Computed values

Q: What does r2SCAN give for Pd on Hf's site in monoclinic HfO2 in P21/c (in its lowest form at each charge) (remark: not checked against measurements)?
A: The relaxation volume (charge 0) is -0.6 Å³, the slope of the formation energy with tensile biaxial strain in the (001) plane (charge 0) is 85 meV/% and the slope of the formation energy with tensile strain under uniaxial stress along [100] (charge 0) is -7 meV/%.